First-principles data

r2SCAN run on MoNbSe4 (space group Amm2) (remark: doubtful: it includes the strain energy of another functional's geometry) finished: energy difference ΔE with respect to the Pmmn ordered configuration = 2.136 meV/atom
r2SCAN run on C2KRb (space group Pmm2) finished: energy difference ΔE with respect to the Pmmn ordered configuration = 34.61 meV/atom
PET-OMAD-S (machine-learned potential) run on MoNbS4 (space group Amm2) (remark: doubtful: it includes the strain energy of another functional's geometry) finished: energy difference ΔE with respect to the Pmmn ordered configuration = 23.18 meV/atom
LDA run on GePt2Sn (space group Fdd2) (remark: doubtful: it includes the strain energy of another functional's geometry) finished: energy difference ΔE with respect to the Pmmn ordered configuration = 9.908 meV/atom
r2SCAN+SOC run on La2AsSe (space group C2/c) (remark: doubtful: it includes the strain energy of another functional's geometry) finished: energy difference ΔE with respect to the Pmmn ordered configuration = -4.487 meV/atom
TM run on O4SeTe (space group C2) (remark: doubtful: it includes the strain energy of another functional's geometry) finished: energy difference ΔE with respect to the Pmmn ordered configuration = -7.471 meV/atom
SevenNet-l3i5 (machine-learned potential) run on Sc2GeSe (space group C2/c) finished: energy difference ΔE with respect to the Pmmn ordered configuration = -15.88 meV/atom
r2SCAN run on Au2SnBi (space group Amm2) finished: energy difference ΔE with respect to the Pmmn ordered configuration = 21.80 meV/atom